{"compound": "BaIrPtY2", "space_group": "Pmmn, orthorhombic", "method": "r²SCAN+rVV10", "E_form [eV/atom]": -0.8}
{"compound": "vacancy-ordered double perovskite Br6Rb2Te", "method": "r²SCAN+rVV10", "E_form [eV/atom]": -1.2}
{"compound": "IrLa2Mg", "space_group": "Fm-3m, cubic", "method": "PBE", "E_form [eV/atom]": -0.3}
{"compound": "Li2Ac3Rh7", "space_group": "R3m", "method": "r²SCAN", "E_form [eV/atom]": -0.5}
{"compound": "CoGe3La", "space_group": "I4mm, tetragonal", "method": "r²SCAN", "E_form [eV/atom]": -0.6}
{"compound": "CsLaTe2", "space_group": "R-3m, rhombohedral", "method": "r²SCAN+rVV10", "E_form [eV/atom]": -1.8}
{"compound": "B2Ir3La", "space_group": "P6/mmm, hexagonal", "method": "r²SCAN", "E_form [eV/atom]": -0.7}
{"compound": "CI2La2", "space_group": "R-3m, rhombohedral", "method": "r²SCAN+rVV10", "E_form [eV/atom]": -1.1}
{"compound": "FNZr", "space_group": "Fmmm, orthorhombic", "method": "r²SCAN+rVV10", "E_form [eV/atom]": -2.9}
{"compound": "hexagonal perovskite BaNiO3", "method": "r²SCAN+U", "E_form [eV/atom]": -1.9}
{"compound": "CsTe3Y2", "space_group": "P-6m2, hexagonal", "method": "PBE", "E_form [eV/atom]": -1.4}
{"compound": "PtTe5", "space_group": "P2/m", "method": "r²SCAN+D4", "E_form [eV/atom]": -0.2}
{"compound": "CaPd6Y", "space_group": "P63/mmc, hexagonal", "method": "r²SCAN", "E_form [eV/atom]": -0.7}
{"compound": "Bi4NiSm2", "space_group": "P-4m2, tetragonal", "method": "r²SCAN", "E_form [eV/atom]": -0.7}
{"compound": "KSrAl5Ge", "space_group": "P4/nmm", "method": "r²SCAN+rVV10", "E_form [eV/atom]": -0.3}
{"compound": "LuIrPo", "space_group": "F-43m", "method": "r²SCAN+rVV10", "E_form [eV/atom]": -0.8}
{"compound": "CeCsTe4", "space_group": "P4/nbm, tetragonal", "method": "r²SCAN+rVV10", "E_form [eV/atom]": -1.2}
{"compound": "Si6Y3Zr7", "space_group": "Pm, monoclinic", "method": "r²SCAN", "E_form [eV/atom]": -0.8}
{"compound": "GeS2Th3", "space_group": "I4/mmm, tetragonal", "method": "PBE", "E_form [eV/atom]": -1.5}
{"compound": "AsO5RaTa", "space_group": "Pnma, orthorhombic", "method": "r²SCAN", "E_form [eV/atom]": -2.6}
{"compound": "moncheite (PtTe2)", "method": "r²SCAN+D4", "E_form [eV/atom]": -0.4, "lab value": "formation enthalpy = -14 kcal/mol (298 K)"}
{"compound": "La2Fe2Si2C", "space_group": "C2/m", "method": "r²SCAN", "E_form [eV/atom]": -0.5}
{"compound": "Al4LuNi", "space_group": "Cmcm, orthorhombic", "method": "r²SCAN", "E_form [eV/atom]": -0.6}
{"compound": "Al6Re", "space_group": "Cmcm, orthorhombic", "method": "r²SCAN", "E_form [eV/atom]": -0.2}